Simulation summary

| Formula | System | Theory | Remark | Mean energy of the majority-spin V d level in the conduction band (above the valence band edge) [eV] | Bottom of the majority-spin V d level in the conduction band (above the valence band edge) [eV] | Top of the majority-spin V d level in the conduction band (above the valence band edge) [eV] | Filling of the majority-spin V d level in the conduction band [%] | Share on V of the majority-spin V d level in the conduction band [%] |
|---|---|---|---|---|---|---|---|---|
| 2H-MoTe2 (P63/mmc) with V on 12.5% of the Mo sites (1.6×10²¹ cm⁻³) | bulk layered crystal, periodic array of neutral dopants, at the undoped r2SCAN+rVV10 lattice, no spin-orbit coupling | LAK on r²SCAN+rVV10 geometries | not checked against measurements; its carriers are neither clearly free nor bound; the valence band edge is ill-defined | 1.25 | 0.90 | 1.85 | 0.0 | 36 |